Calculated properties

PBEsol run on Al2 Cu2 Ni1, (0001) thin film, thickness t ≈ 10 Å (ordered-cell indices), Mg substitution at the outermost Al sites (remark: doubtful) finished: largest spin moment on one atom = 0.111 μB
PBEsol run on (110) As1 Cu1 Zn1 surface in F-43m, cubic, 4.1 Å thick film finished: surface energy = 0.66 J/m²
WC run on thortveitite-type scandium digermanate, In substitutional on Ge, 1 out of 6 (remark: doubtful: it includes the strain energy of another functional's geometry) finished: substitution energy = 3.31 eV
r2SCAN+SOC run on hexagonal zirconium(II) oxide, La substitutional on Zr (6-fold site), 1 out of 18 finished: density of states within about 0.4 eV of the Fermi level = 0.156 states/eV per atom
LDA run on Zr3Pd4Sb4 in I-42m, neutral Zr-on-Sb antisite (site 1 of 2), 33-atom cell, from the pure elements (remark: doubtful: it includes the strain energy of another functional's geometry) finished: formation energy = 3.47 eV
LDA run on C1 I2 Y2 in R-3m, rhombohedral, two-dimensional crystal, 2-layer slab finished: mean electron effective mass = 0.28 electron masses
LDA run on Hg4ZnSeTe4 in I-4, neutral Te vacancy, 30-atom cell, from the pure elements (remark: doubtful: it includes the strain energy of another functional's geometry) finished: formation energy = 2.06 eV
r²SCAN run on KMoPO5Cl in P4/nmm, Si substituting for P, 1 in 4 finished: lattice constant a = 6.452 Å, lattice constant c = 7.343 Å, mean distance from the doped site to its 4 nearest neighbours = 1.622 Å, change in volume per atom = -0.105 %
r²SCAN run on Li1 O6 Sc1 Ti2 in Pmc21, orthorhombic, Mg substitutional on Li, 1 out of 4 finished: net spin moment of the cell = 1 μB, largest spin moment on one atom = 0.138 μB
r²SCAN run on Co4 Ge1 Si1 in Pmc21, orthorhombic finished: lattice constant a = 3.757 Å, lattice constant b = 7.062 Å, lattice constant c = 4.930 Å
MS-PBEl run on Cu2Sb-type manganese aluminum germanide in P4/nmm, tetragonal, vanadium substitutional on Mn, 1 out of 8 (remark: doubtful: it includes the strain energy of another functional's geometry) finished: substitution energy = -0.06 eV
r²SCAN run on Fe1 Mn1 Pt2 in Cmmm, orthorhombic finished: density = 14.31 g/cm³, mean distance to the nearest neighbour = 2.697 Å, mean distance from Mn to its 12 nearest neighbours = 2.745 Å
r²SCAN run on Al3BN2P2 in P3m1 finished: volume = 13.1 Å³ per atom
SG4 run on Cu3 In1 in P63/mmc, hexagonal, Hg substitutional on In, 1 out of 6 finished: density of states within about 0.4 eV of the Fermi level = 0.318 states/eV per atom
HISS run on RhAgTe4 in P2/m, neutral Te vacancy (3-fold site), 24-atom cell finished: density of states within about 0.4 eV of the Fermi level = 0.279 states/eV per atom
HSE06 run on low cristobalite (silicon(IV) oxide), C substitutional on O, 6.25% C doping finished: computed widest gap near the Fermi level = 4.099 eV, computed gap between filled and empty levels = 4.099 eV, net spin moment of the cell = 2 μB, largest spin moment on one atom = 1.035 μB [experimental value: undoped SiO2 (phase not stated): band gap = 9.0 eV (300 K)]
LDA run on (10-10) In3 Ir2 Mg3 Rh1 surface in P-62m, hexagonal, 13.2 Å thick film finished: density of states within about 0.2 eV of the Fermi level = 0.452 states/eV per atom
r²SCAN run on W3Mo3Al2 in R32, neutral W vacancy, 32-atom cell, from the pure elements finished: formation energy = 3.56 eV
PBEsol run on Hf1 Mg2 O10 Ti3 in Cm, monoclinic finished: formation energy = -3.18 eV per atom
PET-OMat-S (machine-learned potential) run on Cd2 S1 Se5 Zn4 in Cm, monoclinic finished: bulk modulus = 52 GPa
HSE06 run on In3 Pt4 Sc1 in C2/m, monoclinic (remark: doubtful: the cells may differ in a second way, such as a distortion that only some of them made, so their differences needn't come from the stated change) finished: density of states within about 0.4 eV of the Fermi level = 0.288 states/eV per atom
MACE-MPA-0 (machine-learned potential) run on Au5Cu3 in P4/mmm finished: shear modulus (Hill average) = 28.04 GPa, Young's modulus (Hill average) = 78.54 GPa, elastic constant C11 = 166.2 GPa, elastic constant C12 = 107.5 GPa, elastic constant C13 = 123.4 GPa, elastic constant C33 = 141.8 GPa
LDA run on Co7 Ge2 Si2 in P-6m2, hexagonal finished: density of states within about 0.4 eV of the Fermi level = 1.218 states/eV per atom, largest spin moment on one atom = 0.000 μB
rev-vdW-DF2 run on TiPd2Sn in I4/mmm, (100) surface, 8.5 Å film finished: work function = 4.43 eV